With PBE, we obtain for CeTh3 [Pm-3m] an E_form of 0.00 eV/atom.

With r2SCAN, we obtain for Fe8Be4Si4H [Pm] (spin-paired calculation) an E_form of -0.08 eV/atom.

With r2SCAN+rVV10, we obtain for CsFe(CN)3 [Fm-3m] an E_form of -0.20 eV/atom.

Calculations on CsNi5InSe2 [P4/mmm] with PBE yield an E_form of -0.37 eV/atom.

With r2SCAN, we obtain for YRh2Sb [Fm-3m] an E_form of -0.74 eV/atom.

With r2SCAN, we obtain for BaAg2ZrTe4 [I-42m] an E_form of -0.84 eV/atom.

Calculations on Sr2PtAg [Amm2] with PBE yield an E_form of -0.57 eV/atom.

With HSE06+D3, we obtain for hafnium dichloride (HfCl2) [R-3m] an E_form of -1.78 eV/atom.

With r2SCAN, we obtain for Ag3Bi5I12 [R3] (spin-paired calculation) an E_form of -0.37 eV/atom.

With PBE, we obtain for KZr2Se4 [P2/m] an E_form of -1.43 eV/atom.

With r2SCAN, we obtain for rhombohedral lanthanum aluminum oxide an E_form of -3.62 eV/atom. Experimentally, it has a formation enthalpy of -1801.6 kJ/mol (perovskite, 298 K).

Calculations on LaBiO2Se [I4mm] with r2SCAN+D4 yield an E_form of -2.27 eV/atom.

Calculations on NdPdAs [P63/mmc] with r2SCAN yield an E_form of -1.33 eV/atom.

Calculations on dichromium boride (Cr2B) [I4/mcm] with PBE yield an E_form of -0.38 eV/atom.

Calculations on Ho5Ir3 [P63/mcm] with r2SCAN yield an E_form of -0.89 eV/atom.

With r2SCAN, we obtain for sodium metaborate (NaBO2) [I-42d] an E_form of -2.36 eV/atom. As measured, NaBO2 (R-3c) has a formation enthalpy of -977 kJ/mol (298 K).

Calculations on ThSi2 [I41/amd] (no spin) with r2SCAN+rVV10 yield an E_form of -0.63 eV/atom. Measurements on ThSi2 (Cc (tetragonal, α), I41/amd) find a formation enthalpy of -42 kcal/mol (298 K).

Calculations on HgAs2O6 [P-31m] with r2SCAN+rVV10 yield an E_form of -1.21 eV/atom.

Calculations on 1T-TiSeS [P3m1] with rev-vdW-DF2 yield an E_form of -1.28 eV/atom.

Calculations on orthorhombic perovskite yttrium scandate with r2SCAN yield an E_form of -3.85 eV/atom.

Calculations on Zn4Ga [P-3m1] with r2SCAN yield an E_form of 0.05 eV/atom.

With r2SCAN, we obtain for BaCaYAlPo5 [Cmc21] an E_form of -1.25 eV/atom.

Calculations on Ba5Ta2Sb2O15 [P-3m1] with r2SCAN yield an E_form of -2.82 eV/atom.

Calculations on Ca2GeSiN4 [I-4] with r2SCAN yield an E_form of -1.11 eV/atom.

With r2SCAN+rVV10, we obtain for La3C2N2 [C2/m] an E_form of -1.01 eV/atom.

Calculations on copper thiophosphate (Cu3PS4) [Pmn21] with r2SCAN yield an E_form of -0.37 eV/atom.

Calculations on NaYPo2 [I41/amd] with r2SCAN+rVV10 yield an E_form of -1.25 eV/atom.

Calculations on FeCoAs [P-62m] with r2SCAN yield an E_form of -0.03 eV/atom.

With r2SCAN, we obtain for NaCl-type lanthanum monoxide an E_form of -3.06 eV/atom.

With r2SCAN+rVV10, we obtain for Sr2CuSi [P63/mmc] an E_form of -0.35 eV/atom.

With r2SCAN+rVV10, we obtain for Al2TeSe2 [I41md] an E_form of -0.85 eV/atom.

With optB86b-vdW, we obtain for GaAlSeS2 [P-3m1] an E_form of -0.85 eV/atom.